| crystal | space group | case | method | result |
|---|---|---|---|---|
| orthorhombic CaNiHf₂O₇ | Cmcm, orthorhombic | - | r²SCAN+rVV10 | theoretical density 7.87 g/cm^3; cohesive energy (E_coh) 6.70 eV/atom |
| monoclinic Hf₅NbC₆(131) surface | C2/m, monoclinic | slab: large | r2SCAN | *OH adsorption energy ΔE from r2SCAN -0.49 eV |